{"compound": "Y₈PSe₃S₄", "space_group": "R3̄m", "method": "DFT-r2SCAN", "states at the Fermi level per eV per atom of its element (Y 4d)": 0.71, "states at the Fermi level per eV per atom of its element (P 3p)": 0.074, "states at the Fermi level per eV per atom of its element (Se 4p)": 0.089, "states at the Fermi level per eV per atom of its element (S 3p)": 0.061}
{"compound": "LaPtCuIn₂", "space_group": "P4/nmm", "method": "DFT-r2SCAN", "nearest neighbours (Cu–In) [Å]": 2.59, "nearest neighbours (Pt–In) [Å]": 2.65, "nearest neighbours (La–Pt) [Å]": 3.43}
{"compound": "Pd12In3Sn", "space_group": "P4/mmm", "method": "DFT-r2SCAN", "interband ε2 (0.5 eV)": 45, "interband ε2 (0.75 eV)": 25, "interband ε2 (1 eV)": 25, "interband ε2 (1.25 eV)": 29, "interband ε2 (1.5 eV)": 39, "interband ε2 (2 eV)": 26}
{"compound": "Ba₂YbAg₅S₆", "space_group": "C2/m", "method": "DFT-HSE06", "calculated least direct gap [eV]": 0.95}
{"compound": "Cu₅Au₆As", "space_group": "Immm", "method": "DFT-r2SCAN", "states at the Fermi level per eV per atom of its element (Cu 3d)": 0.11, "states at the Fermi level per eV per atom of its element (Au 5d)": 0.086, "states at the Fermi level per eV per atom of its element (As 4s)": 0.044, "states at the Fermi level per eV per atom of its element (As 4p)": 0.54}
{"compound": "Zr3Zn", "space_group": "Pm-3n", "method": "DFT-r2SCAN", "plasma frequency [eV]": 3.59, "rms Fermi velocity [×10⁵ m/s]": 3.10, "resistivity times mean free path [×10⁻¹⁶ Ω m²]": 14.4}
{"compound": "Tl₂MnBr₄Cl", "space_group": "P4/mmm", "method": "r2SCAN+U+rVV10", "colour CIELAB (L*)": 40, "colour CIELAB (a*)": -1, "colour CIELAB (b*)": -5, "colour CIELAB (C*)": 6}
{"compound": "EuAgMo₂O₈", "space_group": "I4̄", "method": "DFT-r2SCAN", "formation energy [eV/atom]": -2.20}
{"compound": "La₆YAg₅", "space_group": "Cmmm", "method": "DFT-r2SCAN", "interband ε2 (3 eV)": 7.6, "interband ε2 (5 eV)": 5.2}
{"compound": "La2IrPd3As4", "space_group": "P-4m2", "method": "DFT-r2SCAN", "mean Bader charge (La) [e]": 1.64, "mean Bader charge (Ir) [e]": -0.73, "mean Bader charge (Pd) [e]": -0.43, "mean Bader charge (As) [e]": -0.31}
{"compound": "LiGdAuIn", "space_group": "F4̄3m", "method": "DFT-r2SCAN", "electron density of states mass [m_e]": 0.93, "effective density of conduction states at 300 K [per cm³]": 2.2e+19, "distance to the next conduction band of its spin [eV]": 0.00, "hole mass [m_e]": 0.32, "hole density of states mass [m_e]": 1.3, "effective density of valence states at 300 K [per cm³]": 3.8e+19}
{"compound": "HfRuTe", "space_group": "F-43m", "method": "DFT-r2SCAN", "distance to the next valence band [eV]": 0.00}
{"compound": "MnAl5", "space_group": "Pmma", "method": "DFT-r2SCAN", "mean Bader basin volume (Mn) [Å³]": 20.1, "mean Bader basin volume (Al) [Å³]": 14.3}
{"compound": "ScAgIn", "space_group": "P63/mmc", "method": "DFT-r2SCAN", "site moments (Sc) [μB]": 0.27}
{"compound": "YZrPd₂", "space_group": "P4/mmm", "method": "DFT-r2SCAN", "states at the Fermi level [per eV per atom]": 0.91}
{"compound": "PdAlTe₄", "space_group": "C2/m", "method": "r2SCAN+rVV10", "states at the Fermi level [per eV per atom]": 0.42}